At the PBEsol level, CsNaInBi [#160] shows a θD^el of 108.9 K.